First-principles data

* Al5CoLi [P4/mmm, No. 123]: phonons alone in r2SCAN, at 300 K r2SCAN electron mean free path at 300 K 16.5 nm
* CuNbB4 [P6/mmm, No. 191]: PBEsol, harmonic lowest zone-centre optic phonon wavenumber calculated with PBEsol (negative when imaginary) -93 cm^-1, ω_max(Γ) (PBEsol, no NAC) 878 cm^-1, PBEsol frequency of the softest cell-doubling mode (negative values denote imaginary modes) -105 cm^-1, PBEsol minimum phonon frequency ω_min (negative if imaginary, otherwise set to 0) -105 cm^-1, highest phonon frequency calculated with PBEsol 888 cm^-1
* Ti2HfN3 [P-3m1, No. 164]: GGA-PBEsol logarithmic average phonon frequency ω_log 31.9 meV, London magnetic penetration depth of the defect-free crystal 37 nm, clean-limit coherence length 83 nm, superconducting gap variation over the Fermi surface 38 %, product λ⟨ω²⟩ of EPC constant and mean square phonon frequency 1076 meV²
* Na3BN2 [C2/m]: r2SCAN+rVV10 (remark: without LO-TO splitting) highest optical phonon frequency at Γ 1667 cm^-1
* RbAu3Se2 [P-3m1]: r2SCAN+rVV10 electron density-of-states effective mass 0.57 m0, smallest principal value of the conduction-band effective mass tensor 0.34 m0, heaviest principal electron mass 0.47 m0, energy separation to the next conduction band at the CBM 1.56 eV, density of states effective mass of holes mdh 0.93 m0, hole effective mass in the lightest direction 0.39 m0
* ScFe2 [Fd-3m]: r²SCAN calculated band gap Eg 0.00 eV
* Rb2NaScB2O6 [P-3m1, No. 164]: HSE calculated minimum direct energy gap 5.62 eV, crystallographic density Dx 3.81 g/cm^3, decomposition energy (negative if stable) 45 meV/atom
* BePtTh [P4/nmm, No. 129]: r²SCAN formation energy per atom -0.78 eV per atom
* Rh2LaSb2 [P4/nmm, No. 129]: r²SCAN calculated band gap Eg 0.00 eV
* ZnLi2Si [F-43m, No. 216]: LAK formation energy per atom -0.23 eV per atom
* YTl2SbS4 [P2/c, No. 13]: r2SCAN, averaged at 300 K average effective mass of holes 0.44 m0
* AuCaCl3 [P2/m, No. 10]: r2SCAN+rVV10 formation energy per atom -1.69 eV per atom